Calculated properties

Calculations on an added P atom in cubic CoSi2 (Fm-3m) (on a Co site, having kicked out the Co atom) with r2SCAN (remark: not checked against measurements; a host atom left its site as it relaxed; probably only metastable against splitting into two defects) yield a relative formation energy of P (most stable site = 0) under extreme Co-rich conditions, at which a native defect forms at no energy cost of 1.41 eV, a relative formation energy of P (most stable site = 0) under extreme Si-rich conditions, at which a native defect forms at no energy cost of 1.33 eV and a formation energy above that of the most favorable P site, for chemical potentials at the middle of their allowed range of 1.18 eV.